Calculated properties

Within r2SCAN on r2SCAN+rVV10 geometries, an F atom (bonded to Ta; F-Ta 1.84 Å) of intact adsorbed TaF5 on a-SiO2 with OH coverage of 4.1 nm⁻² (adsorbed at an areal density of 0.69/nm²) (remark: one small patch, and a learned potential made the glass; the surface is metastable, as it has a lower form) is found to have a F Bader charge (ground state) of -0.61 e, a Bader atomic charge q(F) in the core-hole final state, hole charge counted of 0.08 e and an adsorbate Bader electron gain in the core-hole state (overstates charge transfer) of 0.12.
An F atom (bonded to Xe, and to In of the surface) of intact adsorbed XeF2 on pristine surface of amorphous InGaZnO4 (adsorbed at an areal density of 0.86/nm²) was studied in r2SCAN on r2SCAN+rVV10 geometries (remark: one small patch, and a learned potential made the glass; at best metastable, as a reacted form is lower), where its F Bader charge (ground state) equals -0.60 e.
Within r2SCAN on r2SCAN+rVV10 geometries, an F atom (in F3S; bonded to S; F-S 1.73 Å) of reacted SF6 (split into F3S (on Si) and 3 × F (on Ti)) on clean C54 TiSi2(001) surface (adsorbed at an areal density of 0.64/nm²) (remark: the thin slab distorts; the surface is metastable, as it has a lower form; other products may be lower) is found to have a F Bader charge (ground state) of -0.60 e.
Within r2SCAN on r2SCAN+rVV10 geometries, an F atom (bonded to Mo; F-Mo 1.82 Å; one of 4 alike) of intact adsorbed MoF6 on am-Al2O3 with a surface F concentration of 7.2 at./nm² (adsorbed at an areal density of 0.90/nm²) (remark: one small patch, and a learned potential made the glass; the surface is metastable, as it has a lower form; at best metastable, as a reacted form is lower) is found to have a F Bader charge (ground state) of -0.52 e and a range (max − min) of F 1s shifts over like atoms in the initial-state approximation of 0.24 eV.
Within r2SCAN on r2SCAN+rVV10 geometries, an F atom (bonded to Hf; accepting an H bond from N; F-Hf 1.98 Å; one of 3 alike) of intact adsorbed HfF4 on amorphous Si3N4 with 4.3 NH2 and 4.3 NH per nm² (coverage 0.86 per nm²) (remark: one small patch, and a learned potential made the glass; the surface is metastable, as it has a lower form) is found to have a F Bader charge (ground state) of -0.76 e, a Bader atomic charge q(F) in the core-hole final state, hole charge counted of 0.01 e, an adsorbate Bader electron gain in the core-hole state (overstates charge transfer) of 0.12 and a range (max − min) of F 1s shifts over like atoms in the initial-state approximation of 0.20 eV.
Within r2SCAN on r2SCAN+rVV10 geometries, an F atom (bonded to Si of the surface) of reacted NF3 (split into F2N (on Si) and F (on Si)) on Si(111) with a full monolayer of H, one bound to each top Si atom (adsorbed at an areal density of 0.87/nm²) (remark: other products may be lower) is found to have a F Bader charge (ground state) of -0.85 e, a Bader atomic charge q(F) in the core-hole final state, hole charge counted of -0.05 e and an adsorbate Bader electron gain in the core-hole state (overstates charge transfer) of 0.16.
An F atom (bonded to C, and to Hf of the surface; one of 2 alike) of intact adsorbed octafluorocyclobutane on bare monoclinic HfO2(-111) (coverage 0.76 per nm²) was studied in r2SCAN on r2SCAN+rVV10 geometries, where its F Bader charge (ground state) equals -0.67 e, its Bader atomic charge q(F) in the core-hole final state, hole charge counted equals 0.04 e, its adsorbate Bader electron gain in the core-hole state (overstates charge transfer) equals 0.08 and its range (max − min) of F 1s shifts over like atoms in the initial-state approximation equals 0.18 eV.
Within r2SCAN on r2SCAN+rVV10 geometries, an F atom (bonded to Ta; one of 3 alike) of intact adsorbed TaF5 on bare Rh(111) (coverage 1.01 per nm²) is found to have a F Bader charge (ground state) of -0.65 e, a Bader atomic charge q(F) in the core-hole final state, hole charge counted of 0.02 e, an adsorbate Bader electron gain in the core-hole state (overstates charge transfer) of 0.53 and a range (max − min) of F 1s shifts over like atoms in the initial-state approximation of 0.30 eV.
Within r2SCAN on r2SCAN+rVV10 geometries, an F atom (bonded to W; F-W 1.86 Å) of intact adsorbed WF6 on pristine ruthenium (0001) substrate (adsorbed at an areal density of 0.99/nm²) is found to have a F Bader charge (ground state) of -0.60 e, a Bader atomic charge q(F) in the core-hole final state, hole charge counted of 0.02 e and an adsorbate Bader electron gain in the core-hole state (overstates charge transfer) of 0.70.
An F atom (in FN; bonded to N) of reacted NF3 (split into FN (on Ir) and 2 × F (on Ir)) on pristine iridium (111) substrate (adsorbed at an areal density of 0.98/nm²) was studied in r2SCAN on r2SCAN+rVV10 geometries (remark: other products may be lower), where its F Bader charge (ground state) equals -0.32 e, its Bader atomic charge q(F) in the core-hole final state, hole charge counted equals 0.12 e and its adsorbate Bader electron gain in the core-hole state (overstates charge transfer) equals 0.78.
Within r2SCAN meta-GGA, the complex formed by a Ca-site vacancy and H in an interstitial position in fluorite CaF2 (charge state -1) is found to have an atoms-in-molecules (AIM) charge of one fluorine atom 1.5 Å from the defect's center of -0.81 e, an atoms-in-molecules (AIM) charge of one fluorine atom 1.6 Å from the defect's center of -0.81 e, a q_Bader(F) averaged over 4 atoms 2.7 Å from the defect center of -0.83 e, an atoms-in-molecules (AIM) charge of one calcium atom 3.2 Å from the defect's center of 1.68 e, a q_Bader(F) averaged over 2 atoms 3.2 Å from the defect center of -0.83 e and a q_Bader(Ca) averaged over 2 atoms 3.5 Å from the defect center of 1.69 e.
Within r2SCAN on r2SCAN+rVV10 geometries, an F atom (in F5Mo; bonded to Mo) of the adsorbed product of the step MoF6 → MoF5* + F* on clean TiN(100) (adsorbed at an areal density of 0.86/nm²) (remark: the program warned about the relaxation's electronic state; may be in another magnetic state; the product may have lower forms; may include a change of magnetic state) is found to have a Bader atomic charge q(F) in the core-hole final state, hole charge counted of 0.02 e and an adsorbate Bader electron gain in the core-hole state (overstates charge transfer) of 0.79.
Within r2SCAN meta-GGA, F_i migration in IrO2 in #136 (highest TS for [001] diffusion, F coordination: 4 Ir + 5 O) is found to have a Bader charge on F of -0.57 e and a volume of the F atom's Bader basin of 8.5 Å3.
Within r2SCAN on r2SCAN+rVV10 geometries, an F atom (bonded to Si of the surface; one of 2 alike) of reacted octafluorocyclobutane (split into C4F6 (with no bond to the surface) and 2 × F (on Si)) on clean NiSi(010) (Pnma setting, b the shortest axis) (adsorbed at an areal density of 0.89/nm²) (remark: the thin slab distorts; the surface is metastable, as it has a lower form; other products may be lower) is found to have a F Bader charge (ground state) of -0.86 e, a Bader atomic charge q(F) in the core-hole final state, hole charge counted of -0.08 e and an adsorbate Bader electron gain in the core-hole state (overstates charge transfer) of 0.26.
The complex formed by a F atom occupying an O lattice site and H in an interstitial position in Si2N2O in #36 (charge -2, atom: F with 1 Si at 1.75 Å, part of the defect) was studied in r2SCAN meta-GGA, where its net Bader charge on F in the ground state equals -0.88 e.
Within r2SCAN meta-GGA, the complex formed by a substitutional Al atom and F in an interstitial position in Ge (at the measured lattice, charge 0, atom: F with 1 Al at 1.74 Å and 1 Ge at 1.90 Å, part of the defect) is found to have a net Bader charge on F in the ground state of -0.87 e.
Within r2SCAN on r2SCAN+rVV10 geometries, an F atom (in C2F3O2; bonded to C; accepting an H bond from O; one of 3 alike) of the adsorbed product of the step OH* + CF3COOH → O2CCF3* + H2O on hydroxylated MgO(111) (13.1 bridging OH/nm²) (adsorbed at an areal density of 1.09/nm²) (remark: the product may have lower forms) is found to have a F Bader charge (ground state) of -0.67 e, a Bader atomic charge q(F) in the core-hole final state, hole charge counted of 0.06 e, an adsorbate Bader electron gain in the core-hole state (overstates charge transfer) of 0.09 and a range (max − min) of F 1s shifts over like atoms in the initial-state approximation of 0.24 eV.